Simulation summary

Experiment gives unstrained SnIn (phase not stated) a band gap of 0 eV (a metal, no gap). Within DFT (PBEsol), SnIn in C2/m, No. 12 (fixed AgIn cell) is found to have a calculated energy gap of 0.00 eV.
Within MACE-MPA-0 (machine-learned potential), TiNbWCu in Pmmm is found to have a lowest optical phonon frequency at Γ (imaginary shown as negative) of 103.5 cm⁻¹.
Zr<sub>2</sub>Au in C2/m, No. 12 was studied in DFT-LDA, where its calculated energy gap equals 0.00 eV.
NH4At in Imm2 (+1% biaxial strain in the (001) plane) was studied in DFT (r2SCAN), where its orientationally averaged electronic relative permittivity ε<sub>r</sub>,∞ equals 3.067 and its static refractive index n(0) averaged over directions equals 1.751.
ScPd<sub>2</sub>Si<sub>2</sub> in I4/mmm, No. 139 was studied in HISS, where its density of electronic states g(E) within roughly 0.2 eV on either side of the Fermi level equals 0.393 states/eV per atom.
HfTaTi2N4 in I4/mmm was studied in DFT (PBEsol), where its bulk resistivity at room temperature equals 23.6 μΩ·cm.
Within MACE-MPA-0 (machine-learned potential), AgPbBr<sub>3</sub> in Pm, No. 6 (-1.2% equibiaxial strain in (001)) (remark: doubtful) is found to have an atomic volume of 38.3 A^3/atom.
Within PET-OMat-S (machine-learned potential), manganese disilicide in P6<sub>4</sub>22, No. 181 (fixed VSi<sub>2</sub> cell) is found to have a lowest optical phonon frequency at Γ (imaginary shown as negative) of 120.2 cm⁻¹.